First-principles data

crystal; symmetry; case; method; formation energy [eV atom⁻¹]; observed
fluorite CaF2; -; started as fluorite; r²SCAN; -4.26; formation enthalpy = -1228 kJ/mol (298 K)
SrCaNI; #186; -; r²SCAN; -1.39; -